Simulation summary

compound; space group; case; theory; remark; result
Al7BN8; Cm; Zn-for-Al substitution, an ordered alloy, on the 4b site with 4 N neighbours at a mean 1.90 Å; G0W0@r²SCAN + r²SCAN relaxation energies; "the host's gap may be too narrow; not converged with the cell's size; not checked against measurements"; trap level E_t − E_v (2+/-) 1.37 eV
4H-SiC; P6_3mc; Hg-for-Si substitution, on the hexagonal site of Si, net spin 3 μB at charge +1 and 2 μB at charge 0; HSE06 hybrid DFT; -; "trap level E_t − E_v (+/0) 0.53 eV; trap depth E_c − E_t (+/0) 2.61 eV"